Calculations on ZrHf2S4Se2 [P3m1] (-1% biaxial strain in the (0001) plane) with LDA yield a calculated band gap Eg of 0.2 eV. Calculations on Al4PAs2Sb [Cm] with rSCAN yield a harmonic mean of the directional hole effective masses of 0.268 m_0. Calculations on Sr2TiSnO6 [I4/m] (ε_biax = -4.5% in the (100) plane) with PBEsol (remark: doubtful) yield a harmonic mean of the directional hole effective masses of 1.513 m_0. With PBEsol, we obtain for ordered GaP0.5As0.5 [Pmn2_1] an average electron effective mass of 0.07 m_0.